Crystal; Space group; Functional; Remark; Electron effective mass [m0]
KPN2; Fd-3m; GAM; -; 0.50
LaSc3GaN5; R3m; DFT-r2SCAN; -; 0.37
Tl2ZrBr6; R-3; mTASK; -; 1.91
CsVCl6; R-3; DFT-PBEsol; doubtful; 2.15
Cd2Pb3S3Se2; Imm2; HSEsol; -; 0.67
KAuICl; R3m; WC; -; 0.60
LiZnSBr; P3m1; v2-sregTM; -; 0.23
Fr2Li3Cl5; C2/m; DFT-PBEsol; -; 0.38
RbK4CuO2Se; P4/mmm; MGGAC; -; 1.28
GaAl5Sb5As; Cm; optB88-vdW; -; 0.08
YInSc2B2N6; Cm; DFT-HSE06; doubtful; 0.55
CaTlInCl4; Cm; r2SCAN+rVV10+SOC; doubtful; 0.57
GaBr2I; P63/mmc; DFT-PBEsol; -; 0.50
HfSe2IBr; C2; BEEF-vdW; -; 0.95
ordered AuAlSe1.5Te0.5; C2; DFT-PBEsol; -; 0.19
ordered Ga0.5Al0.5S; P-6m2; DFT (LDA); -; 0.64
Ba2PbSrO4; Cmmm; mBJ; doubtful; 1.09
Ga3Al3P4As2; P3m1; DFT-HSE06; -; 0.34
ordered In0.8Al0.2Sb; I-4m2; DFT-r2SCAN; -; 0.03
PbLaZnNbO6; R3; DFT-r2SCAN; doubtful; 1.65
Pb3CdSnTe5; R3m; optB86b-vdW; doubtful: the gap is so narrow that the bands may be inverted; 0.12
MnSiO3; Pmma; TASK; not the ground state; 0.47
Pb3CdSnS5; R3m; DFT-PBEsol; doubtful: the gap is so narrow that the bands may be inverted; 0.14
ScVO4; Cmcm; DFT-r2SCAN; -; 1.17